Simulation summary

Ag3CuBr4 (Pm-3m, cubic) by r2SCAN+rVV10 => magnetic moment per atom 0.00 μB/atom
KMo3HTe3 (P63/m, hexagonal) by r2SCAN+rVV10 => magnetic moment per atom 0.00 μB/atom
NaScTe2 (R-3m) by r2SCAN+rVV10 => magnetic moment per atom 0.00 μB/atom
ZrNbGa (I4/mmm, tetragonal) by DFT-PBEsol => magnetic moment per atom 0.00 μB/atom
Pd2OBr2 (I41/amd) by HSE06+D3 => magnetic moment per atom 0.00 μB/atom
LaCuAl3 (I4mm, tetragonal) by DFT (r2SCAN) => magnetic moment per atom 0.00 μB/atom
ThTe (P-6m2, hexagonal) by r2SCAN+rVV10 => magnetic moment per atom 0.00 μB/atom
LaNi5H6 (P3m1, trigonal) by DFT (r2SCAN) (remark: the magnetic order is undecided) => magnetic moment per atom 0.08 μB/atom
MgTi3N4 (R-3m, rhombohedral) by DFT (r2SCAN) => magnetic moment per atom 0.00 μB/atom
ordered Ga0.75Al0.25 (Pm-3m, cubic) by DFT (r2SCAN) => magnetic moment per atom 0.00 μB/atom
BaH2S2 (R-3m, rhombohedral) by DFT (r2SCAN) => magnetic moment per atom 0.00 μB/atom
Mg3In (Fm-3m, cubic) by DFT-PBE => magnetic moment per atom 0.00 μB/atom
ReIrP (F-43m, cubic) by DFT-PBEsol => magnetic moment per atom 0.00 μB/atom
YCu2Be2Al (Cmmm, orthorhombic) by DFT-PBEsol => magnetic moment per atom 0.00 μB/atom
ClO2F7 (C2) by r2SCAN+rVV10 => magnetic moment per atom 0.00 μB/atom
NaLi5N2 (P6/mmm) by DFT (r2SCAN) => magnetic moment per atom 0.00 μB/atom
GeSeF2 (I-4m2, tetragonal) by r2SCAN+D4 => magnetic moment per atom 0.00 μB/atom
Mg3Ru2 (P4132, cubic) by DFT (r2SCAN) => magnetic moment per atom 0.00 μB/atom
AgCdVO4 (Fdd2, orthorhombic) by DFT (r2SCAN) => magnetic moment per atom 0.00 μB/atom
LiPb2Br5 (Pbam, orthorhombic) by r2SCAN+rVV10 => magnetic moment per atom 0.00 μB/atom
KBa(BH4)2 (R-3m, rhombohedral) by r2SCAN+rVV10 => magnetic moment per atom 0.00 μB/atom
GeBrF (Aem2, orthorhombic) by r2SCAN+D4 => magnetic moment per atom 0.00 μB/atom
Ca3Zr2Ta2O12 (R3) by hybrid DFT (HSE06) => magnetic moment per atom 0.00 μB/atom
SrSn2Cl6 (Pnma, orthorhombic) by r2SCAN+rVV10 => magnetic moment per atom 0.00 μB/atom
1T-PtTe2 by r2SCAN+D4 => magnetic moment per atom 0.00 μB/atom
RbAsSe2 (C2/m) by hybrid DFT (HSE06) => magnetic moment per atom 0.00 μB/atom
KNaCa2(CO3)2F2 (P-3m1, trigonal) by hybrid DFT (HSE06) => magnetic moment per atom 0.00 μB/atom
CaPtSn (F-43m, cubic) by DFT-PBE => magnetic moment per atom 0.00 μB/atom
ZrAl4C4 (P-3m1, trigonal) by r2SCAN+rVV10 => magnetic moment per atom 0.00 μB/atom
Rh3In (P63/mmc, hexagonal) by DFT (r2SCAN) => magnetic moment per atom 0.00 μB/atom
Au4P2S6 (C2/m, monoclinic) by r2SCAN+D4 => magnetic moment per atom 0.00 μB/atom
Sn3S4 (R-3m) by r2SCAN+rVV10 => magnetic moment per atom 0.00 μB/atom